DFT (r2SCAN) gives IrCuZn (P3m1, No. 156) a V/N of 13 Å3/atom. r2SCAN+rVV10 gives C12H16N2O5 (P-1, No. 2) a V/N of 8 Å3/atom. DFT (r2SCAN) gives Ti8Pd3Ag (P4/mmm, No. 123) a V/N of 16 Å3/atom. DFT (r2SCAN) gives Cs2RbHgH5 (I4/mcm, No. 140) a V/N of 24 Å3/atom. r2SCAN+rVV10 gives Ag3TcBr2Cl6 (C2/m, No. 12) a V/N of 24 Å3/atom. DFT (r2SCAN) gives Lu2Ni3P4 (P-4m2, No. 115) a V/N of 15 Å3/atom. DFT (r2SCAN) gives MnP2 (Pnnm) a V/N of 14 Å3/atom. DFT (r2SCAN) predicts that SrVCoAs2 (I-4m2, No. 119) has a V/N of 20 Å3/atom. DFT (r2SCAN) predicts that La2W2C3 (C2/m) has a V/N of 16 Å3/atom. DFT (r2SCAN) predicts that La3Ni2IrZn3 (P-62m, No. 189) has a V/N of 20 Å3/atom. DFT (r2SCAN) predicts that CrGa2Al8 (C2/m, No. 12) has a V/N of 16 Å3/atom. DFT (r2SCAN) predicts that Hf3Ti3Sn (P63/m) has a V/N of 20 Å3/atom.